DFT results

O_i in low-density a-InGaZnO4 (ρ = 5.53 g/cm³), at a site where it rests at charge 0 as a peroxide ion, with O bonded to Zn at 2.06 Å, Ga at 2.23 Å, In at 2.43 Å, and O bonded to Zn at 2.03 Å, In at 2.19 Å
functional: HSE06 (relaxed in HSE06)
remark: a learned potential made the glass; not checked against measurements, and a related check on crystals missed; one site in one model
(−/2−) double acceptor level below the conduction band: 0.96 eV
(−/2−) double acceptor level above the valence band: 1.74 eV

methyl-terminated amorphous SiO2 with residual OH (2.8 Si-CH3 and 1.4 OH per nm²), a model of SiOCH, reaction O-H* + Ru(EtCp)(dmpd) → O-Ru(EtCp)* + Hdmpd (Ru(EtCp)(dmpd) = (2,4-dimethylpentadienyl)(ethylcyclopentadienyl)ruthenium) at a full inhibitor layer of acetic acid (bound by AcOH + OH* → C2H3O2* + H2O; 0.7 per nm²), in-plane cell area 1.45 nm²
functional: optB88-vdW//r²SCAN+rVV10
remark: not checked against measurements; one patch of a glass that a learned potential made; the slab may have a lower form
E(adsorbed products) − E(separated reactants): -0.10 eV
energy of the separated products relative to the separated reactants: 1.41 eV